Simulation summary

Rb2TlBi2F10 (rubidium thallium bismuth fluoride) (Pmmm), start: HSE06 by derived from G0W0 from HSE06 => G0W0 correction to the HSE06 band gap 2.08 eV
B3NO6 (P1), start: HSE06 by derived from G0W0 from HSE06 => G0W0 correction to the HSE06 band gap 3.39 eV
Na4PbO4 (sodium lead oxide) (Cmcm) by derived from G0W0 from HSE06 => G0W0 correction to the HSE06 band gap 1.42 eV
B2S3 (I2_13) by derived from G0W0 from HSE06 => G0W0 correction to the HSE06 band gap 1.04 eV
As2O5 (P4_12_12), start: HSE06 by derived from G0W0 from HSE06 => G0W0 correction to the HSE06 band gap 1.48 eV
Na2CdOF2 (I4/mmm) by derived from G0W0 from HSE06 => G0W0 correction to the HSE06 band gap 1.03 eV
Na4CdOF4 (P4/nmm) by derived from G0W0 from HSE06 => G0W0 correction to the HSE06 band gap 1.12 eV
NaHF2 (R-3m) by derived from G0W0 from HSE06 => G0W0 correction to the HSE06 band gap 3.90 eV
Sr2CdO3 (P-3m1) by derived from G0W0 from HSE06 => G0W0 correction to the HSE06 band gap 0.80 eV